PBE disordered spins, mean field predicts that trigonal FeCoSi [P-3m1, No. 164] (transition: Curie) has a mean-field TC from the disordered local moment (DLM) state of 717 K.

HSE06 predicts that orthorhombic BiAl4Se5 [Pmm2, No. 25] has a theoretical VBM–CBM gap of 1.6 eV.

r²SCAN+U predicts that tetragonal Ca2Fe2O5 [P4/mmm, No. 123] has a crystal density of 4.16 g/cm3 and a formation energy with respect to competing phases of 90 meV per atom. Experimentally, Ca2Fe2O5 (orthorhombic, Pnma) has a density of 4026 kg/m³ (X-ray density).

r²SCAN+rVV10 predicts that tetragonal RbKIn2Se4 [P4/mcc, No. 124] has a negative of the reaction energy for O2 uptake of 3.69 eV per molecule and an O2 uptake by weight in the first reaction step of 7.2 %.